Compound, Space group, Case, observed, Functional, Remark, Result
Co2 Mo1 Ti3 (101), #123, 5.7 Å film, -, LDA, doubtful: it includes the strain energy of another functional's geometry, surface energy 2.9 J/m²
Ni1 Pd2 Te6, #12, -, -, r²SCAN, -, lattice constant a 11.79 Å; lattice constant b 3.996 Å; lattice constant c 11.59 Å; density 7.152 g/cm³; mean distance to the nearest neighbour 2.622 Å; β of the conventional cell 118.2 °
Ge1 In1 Sb1 Te4, #160, "2D form, 2 layers", -, r²SCAN+rVV10, doubtful, ionization potential 5.5 eV
B4 In1 Sb5, #8, "neutral interstitial Li (Li_i), 30-atom cell, from the pure elements", -, PET-OMAD-S (machine-learned potential), -, formation energy 0.0 eV
Fe4 Mg1 Ti1, #216, "Mn dopant on a Mg site (Mn_Mg), 1 in 4", -, MVS, doubtful, density of states within about 0.4 eV of the Fermi level 0.720 states/eV per atom; spin polarisation near the Fermi level -57.44 %; net spin moment of the cell 35.41 μB; largest spin moment on one atom 3.539 μB
Ac1 Cs1 Te2, #166, -, -, GGA-PBEsol, -, volume 44 Å³ per atom
Ir3 W1, #221, -, -, r²SCAN, -, density of states within about 0.2 eV of the Fermi level 0.663 states/eV per atom; mean Fermi velocity 4.715 10⁵ m/s
La2 P1 Te1, #166, -, -, HSE, -, density of states within about 0.4 eV of the Fermi level 0.350 states/eV per atom
Al2 In4 N1 P5, #6, "Cd dopant on an Al site (Cd_Al) (site 2 of 2), 1 in 4", -, GGA-PBEsol, -, substitution energy 1.7 eV
CoSi, Pnma, "(100) surface, 7.9 Å film", -, rMS-RPBEl, -, density of states within about 0.2 eV of the Fermi level 0.491 states/eV per atom; spin polarisation near the Fermi level 2.25 %; largest spin moment on one atom 1.108 μB
Cs1 H1 O1 (010), #62, 8.6 Å film, -, HSE, -, ionization potential 4.2 eV
B-Ta2O5, C2/c, "(001) surface, 8.0 Å film", bulk Ta2O5 (phase not stated): band gap 4.2 eV (300 K), WC, -, computed band gap 3.1 eV
Se1 Sr3 Te2 (001), #71, 13.8 Å film, -, mBEEF, doubtful: it includes the strain energy of another functional's geometry, surface energy 0.6 J/m²
Cs2 H1 Pb1 Sb1, #11, "Sn dopant on a Sb site (Sn_Sb), 1 in 8", -, r²SCAN, -, net spin moment of the cell 1 μB; largest spin moment on one atom 0.373 μB
Co1 Ni5, #123, -, -, EAM (force field), -, bulk modulus 158 GPa
Al1 Fe1 Ni1 Ti1, #216, "neutral Al vacancy (V_Al), 32-atom cell, from the pure elements", -, r²SCAN, -, formation energy 4.3 eV